Calculated properties

We ran GW (G0W0@r²SCAN) on Be2Si2C3 [P42/nmc, #137] and found that its calculated bandgap is 1.9 eV.
We ran DFT-HSE06 on Cu5Mg9BeAl5Te20 [I-4] and found that its calculated bandgap is 2.6 eV.
When Sr2ZnO3 [Pnma, #62] is calculated with DFT-HSE06, the calculated bandgap is 4.0 eV.
When Y7Cu3Te12 [P1, #1] is calculated with DFT-HSE06, the calculated bandgap is 1.0 eV.
When GeSi17C18 [Pm, #6] is calculated with HSE06+D3, the calculated bandgap is 3.0 eV.
When GdIn17Se9S9 [P3m1] is calculated with DFT-HSE06, the calculated bandgap is 1.2 eV.
We ran DFT-r2SCAN on Mg10GeTe12 [P3, #143] and found that its calculated bandgap is 1.1 eV.
When KGaGe4Se10 [I-4, #82] is calculated with r²SCAN+rVV10, the calculated bandgap is 2.0 eV.
We ran r²SCANh on BeRh2O4 [Pnma] and found that its calculated bandgap is 2.3 eV.
We ran DFT-HSE06 on Al4W3N8 [P63/mmc] and found that its calculated bandgap is 0.1 eV.
We ran r²SCAN0 on LiSr15(O2)16 [Cm, #8] and found that its calculated bandgap is 2.9 eV.
We ran DFT-HSE06 on MgHg2S3 [Imm2] and found that its calculated bandgap is 1.5 eV.